Calculated properties

Task: estimate the r²SCAN result for a complex of one oxygen vacancy and 2 hydrogen atoms near the interface of SiO₂ on the polar surfaces of Al₀.₂₅Ga₀.₇₅N (amorphous SiO₂ on Al₀.₂₅Ga₀.₇₅N(0001) (metal polarity), interface 1, 1.0 Å into the SiO₂) (remark: one site in one model; includes a wider rearrangement of the stack; not checked against measurements).
Answer: binding energy (positive if bound) relative to 2 separate atoms of interstitial H 3.8 Å into the amorphous SiO2 (Fermi level at mid-gap of Al0.25Ga0.75N) -0.68 eV